{"formula": "CsVWO₆", "sg": "Cm", "xc": "r2SCAN meta-GGA", "average volume per atom [Å³/atom]": 16.0}